Computed values

We ran PBE on orthorhombic GeO6Si2 in C222 (remark: doubtful: the cell and its end members may not have kept one structure) and found that its energy relative to the composition-weighted average of SiO2 and GeO2 in their P6222 forms is 3.443 meV per atom.